Q: What does DFT-r2SCAN give for WSr2O5 in P2_1/c?
A: The density is 5.31 g/cc and the cohesive energy is 6.06 eV atom⁻¹.

Q: What does DFT-r2SCAN give for Al2CoMn in P4/mmm?
A: The density is 5.62 g/cc, the energy relative to competing phases is 20 meV per atom, the cohesive energy is 4.20 eV atom⁻¹ and the DOS at E_F is 0.33 per eV per atom.

Q: What does DFT-r2SCAN give for Ca5Zr3Ge7TeO28 in P2/m?
A: The density is 5.40 g/cc, the energy relative to competing phases is 10 meV per atom and the cohesive energy is 5.65 eV atom⁻¹.

Task: estimate the r²SCAN+rVV10 result for BiSi2Se6 in P2_1.
Answer: density 4.76 g/cc, energy relative to competing phases 42 meV per atom and cohesive energy 3.57 eV atom⁻¹